Calculated properties

According to PBEsol, the band of the umbrella of SiH3 bonded to Si (one mode per cell) at the reacting site after the step Si2H6(g) → Si2H5* + H* (at neighbouring atoms of two dimers in one row (bare Ge and bare Ge)) on clean, 2×1-reconstructed (001) face of germanium (A_cell = 2.6 nm²) (remark: not checked against measurements; the product may have lower forms) has an IR intensity per cell with the field normal to the surface of 1.2 km/mol.

At the r2SCAN+rVV10 level, the band of the antisymmetric Si-O stretch of O bonded to two Si (one mode per cell) at the reacting site after the step O-SiMe3* + Si2Cl6 → O-Si(SiCl3)Cl2* + SiMe3Cl (earlier: SiMe3(NMe2) binds at O-H and loses NMe2 as HNMe2; SiCl3 = trichlorosilyl) on (101)-oriented alpha-cristobalite SiO2 with 4.9 Q3 Si-OH surface sites per nm² (A_cell = 1.6 nm²) (remark: not checked against measurements; the product may have lower forms) shows an IR intensity per cell with the field normal to the surface of 380 km/mol.

According to rev-vdW-DF2, the band of the antisymmetric deformation of CH3 bonded to O (mixed with the antisymmetric deformation of CH3 bonded to C; umbrella of CH3 bonded to O; 2 modes per cell) at the reacting site after the step Si-H* + Hf(MeCp)2Me(OMe) → Si-Hf(MeCp)2(OMe)* + CH4 on H-passivated Si(100)-2×1 surface made up of H–Si–Si–H dimers (A_cell = 1.2 nm²) (remark: not checked against measurements; the product may have lower forms) has an IR intensity per cell with the field normal to the surface of 0.2 km/mol.

At the rev-vdW-DF2 level, the band of the skeletal bend at Al bonded to two Cl and two O (mixed with the Al-Cl stretch of Cl bonded to Al and In; Zn-O stretch of O bonded to Al and two Zn; one mode per cell) at the reacting site before the step O-AlCl2* + H2O → O-AlCl(OH)* + HCl (earlier: AlCl3 monomer binds at O-H and loses Cl as HCl) on OH-terminated amorphous InGaZnO4 (6.9 OH nm⁻²) (A_cell = 1.2 nm²) (remark: not checked against measurements; one small patch, and a learned potential made the glass; less sure, as it couples to atoms that were held) shows an IR intensity per cell with the field normal to the surface of 25 km/mol.

At the r2SCAN+rVV10 level, the band of the up-and-down vibration of H bonded to three Ru (one mode per cell) at the reacting site before the step Br* + H* → HBr (earlier: HBr dissociates at a bond to H) on clean Ru(0001) surface (A_cell = 1.0 nm²) (remark: not checked against measurements) shows an IR intensity per cell with the field normal to the surface of 0.3 km/mol.

At the rev-vdW-DF2 level, the band of the rock of NH2 bonded to Al (mixed with the Al-N stretch of NH2 bonded to Al; 2 modes per cell) at the reacting site after the step N-H* + MoO2Cl2 → N-MoO2Cl* + HCl on NH2/H-terminated AlN(10-10) (one NH2 on each surface Al, one H on each surface N) (A_cell = 0.9 nm²) (remark: not checked against measurements; the product may have lower forms) shows an IR intensity per cell with the field normal to the surface of 14 km/mol.

At the PBEsol level, the band of the antisymmetric Si-Cl stretch of Cl bonded to Hf and Si (one mode per cell) at the reacting site after the step O-H* + Si(nPr)Cl3 → O-Si(nPr)Cl2* + HCl on hydroxylated monoclinic HfO2(-111), with 2.3 terminal OH and 2.3 bridging OH per nm² (1.3 nm² cell) (remark: not checked against measurements; the product may have lower forms) shows an IR intensity per cell with the field normal to the surface of 3.8 km/mol.

At the rev-vdW-DF2 level, the band of the antisymmetric deformation of CH3 bonded to Si (6 modes per cell) at the reacting site after the step SiMe3(NMe2) → SiMe3* + NMe2* on W(110), with half a layer of O in threefold hollows (2×1) (1.1 nm² cell) (remark: not checked against measurements; the product may have lower forms) shows an IR intensity per cell with the field normal to the surface of 6.1 km/mol.

According to PBEsol, the band of the twist of NH2 bonded to Hf and Si (the lower in wavenumber of 2 such; one mode per cell) at the reacting site after the step N-HfCl(NH2)2* + NH3 → N-Hf(NH2)3* + HCl (earlier: HfCl4 binds at N-H and loses Cl as HCl, then NH3 replaces the grafted group's Cl with NH2, releasing HCl (twice)) on β-Si3N4(0001) with 6.0 NH2 and 6.0 NH per nm² (1.5 nm² cell) (remark: not checked against measurements; the product may have lower forms; rough, from few k-points) has an IIR per cell (in-plane, x + y) of 170 km/mol.

According to r2SCAN+rVV10, the band of the skeletal bend at C bonded to O and Ru (mixed with the skeletal bend at Ru bonded to six C and O; the 2nd highest in wavenumber of 3 such; 2 modes per cell) at the reacting site after the step Ru(dmbd)(CO)3 → Ru(dmbd)(CO)2* + CO (dmbd = 2,3-dimethylbutadiene) on surface-hydroxylated α-Al2O3(0001) with bridge-bonded OH at an areal density of 15.3 nm⁻² (A_cell = 1.4 nm²) (remark: not checked against measurements; the product may have lower forms; less sure, as it couples to atoms that were held) has an IR intensity per cell with the field normal to the surface of 3.2 km/mol.

According to r2SCAN+rVV10, the band of the Si-O stretch of OH bonded to Si (mixed with the bend of OH bonded to Si; motion of the slab's own bonds; the higher in wavenumber of 2 such; one mode per cell) at the reacting site before the step O-H* + Hf(NMe2)4 → O-Hf(NMe2)3* + HNMe2 on Si0.5Ge0.5(100), with OH on each dimer's Si and H on its Ge, on alternate sides of the row (1.2 nm² cell) (remark: not checked against measurements; one random arrangement of the alloy) has an IR intensity per cell with the field normal to the surface of 0.8 km/mol.

At the r2SCAN+rVV10 level, the band of the antisymmetric deformation of CH3 bonded to N (mixed with the umbrella of CH3 bonded to N; the lower in wavenumber of 2 such; one mode per cell) at the reacting site after the step Hf(NMe2)4 → Hf(NMe2)3* + NMe2* on clean Ir(111) surface (A_cell = 1.0 nm²) (remark: not checked against measurements; the product may have lower forms) shows an IR intensity per cell with the field normal to the surface of 0.0 km/mol.